SevenNet-l3i5 (machine-learned potential) gives In2GaAlSbAs2P (Cm) a polycrystalline P-wave velocity of 4.230 km s⁻¹, an aggregate shear-wave velocity V_S of 2.289 km s⁻¹ and an elastic-constant Debye temperature T_D of 252.1 K. WC gives GaAlSe3 (Cc) (remark: doubtful: it includes the strain energy of another functional's geometry) a ΔH_f of -0.68 eV per atom. HSE06 gives ζ-Ti4N3 an average volume per atom of 10.5 Å^3/atom. MACE-MPA-0 (machine-learned potential) predicts that SrAuSn (P63/mmc) has a second-order elastic constant C44 of 24.21 GPa, a VRH Poisson's ratio of 0.268, a polycrystalline P-wave velocity of 2.917 km s⁻¹, an aggregate shear-wave velocity V_S of 1.641 km s⁻¹ and an elastic-constant Debye temperature T_D of 178.2 K. MS-PBEl gives Li2MgGeS2Se2 (C2) an average volume per atom of 22.8 Å^3/atom. PBEsol gives Cs2Sn2Br5Cl (Pmc21) an average volume per atom of 35.1 Å^3/atom. PBEsol predicts that Ti2CoAl3 (R-3m) (at 8 GPa) has a DOS within ~0.2 eV of E_F of 0.990 states/eV per atom. PBEsol gives Fr2MnCdBrCl5 (Cm) a polycrystalline shear modulus in the Voigt-Reuss-Hill approximation of 5.15 GPa, a polycrystalline Young's modulus (Hill) of 13.82 GPa, a frequency of the highest optical mode at Γ in the computed cell of 250.8 cm^-1, a largest atomic spin magnetic moment of 4.427 μ_B, a mixing energy relative to Fr2Mn2BrCl5 and Fr2Cd2BrCl5 in the Amm2 structure of 0.609 meV per atom and a VRH Poisson's ratio of 0.342. r2SCAN-L gives CaCuP (P63/mmc) an average volume per atom of 18.3 Å^3/atom. r2SCAN+SOC predicts that Li2CaGeSe2S2 (Fmm2) has a directional harmonic mean hole mass ⟨1/m_h*⟩⁻¹ of 0.686 m₀. AM05 gives Ca2AuO2Br (R-3m) a ΔH_f of -2.02 eV per atom. PBEsol gives SrYAgSe3 (Cmcm) an incompressibility of 50 GPa.